First-principles data

Task: estimate the MACE-MPA-0 (machine-learned potential) result for GeSb2Se2Te2 (No. 166).
Answer: bulk modulus 44 GPa

Task: estimate the DFT-PBEsol result for CuAl2-type AgIn2 (remark: doubtful).
Answer: density of states within about 0.4 eV of the Fermi level 0.356 states/eV per atom

Q: What does DFT-r2SCAN give for O substituting for F in SrMoF6 (Fm-3m) (1 in 24) (remark: doubtful: the cells may differ in a second way, such as a distortion that only some of them made, so their differences needn't come from the stated change)?
A: The density of states within about 0.4 eV of the Fermi level is 0.184 states/eV per atom.

Q: What does DFT-PBEsol give for Ca2Ge3O8 (No. 12)?
A: The bulk modulus is 141 GPa.

Task: estimate the DFT-HSE06 result for the (11-20) ordered Cd0.8Hg0.2S0.8Se0.2 surface (No. 160) (4.2-Å-thick slab).
Answer: surface energy 0.27 J/m2

Q: What does DFT-HSE06 give for Ta substituting for Hf in Hf4InSn (P4/mcc) (1 in 16) (remark: doubtful: it includes the strain energy of another functional's geometry)?
A: The substitution energy is 0.62 eV.

Task: estimate the DFT-PBEsol result for the (10-10) ZrNiAuAl surface (No. 164) (3.7-Å-thick slab).
Answer: work function 3.90 eV

Task: estimate the DFT-HSE06 result for a (100)-oriented film of Pt2ZnGa2 (about 14 Å thick, orientation given in the ordered crystal's axes, with aluminum in place of the outermost gallium).
Answer: theoretical band gap 0.00 eV

Task: estimate the DFT-HSE06 result for a hydrogen dopant on a nitrogen site (H_N) (site 2 of 2) in Al8C3N4 (No. 166) (1-in-12 replacement).
Answer: density of states within about 0.4 eV of the Fermi level 0.061 states/eV per atom

Q: What does PET-MAD-S 1.6 (machine-learned potential) give for PdBiAs (P213) (remark: without LO-TO splitting)?
A: The top optical phonon is 193 cm-1.

Q: What does DFT-r2SCAN give for YCo2Ir3 (No. 65)?
A: The density of states within about 0.4 eV of the Fermi level is 1.362 states/eV per atom.

Q: What does DFT-r2SCAN give for the (11-20) ordered Cs1.5Rb0.5NaAs surface (No. 156) (10.8-Å-thick slab)?
A: The electron affinity is 2.01 eV.

Task: estimate the DFT-PBEsol result for PdAuSnBi (No. 156).
Answer: bulk modulus 98 GPa

Task: estimate the DFT-PBEsol result for La2Ru2CGe2 (No. 12).
Answer: density of states within about 0.4 eV of the Fermi level 0.514 states/eV per atom

Q: What does EV93 give for LaAg2Zn (No. 166)?
A: The density of states within about 0.2 eV of the Fermi level is 0.740 states/eV per atom and the mean Fermi velocity is 4.525 10⁵ m/s.

Q: What does DFT-HSE06 give for a molybdenum dopant on a tantalum site (Mo_Ta) in barium lutetium tantalate (Ba2LuTaO6) (No. 225) (1-in-4 replacement) (remark: doubtful: it includes the strain energy of another functional's geometry)?
A: The substitution energy is 4.20 eV.